DFT results

According to r²SCAN molecular dynamics, the Te knock-on in Sb2 Te3 (tetradymite structure, PKA bonded to 3 Sb, 140-atom supercell at 0 K, r2SCAN+rVV10 lattice constants, recoil direction [0.68 -1 0.32 0.05], 28° off the nearest bond direction, impact parameter 1.2 Å to the Te atom 4.1 Å ahead, single trajectory at a PKA energy of 18.8 eV) has an excess potential energy over the defect-free crystal at t = 885 fs of 7.21 eV.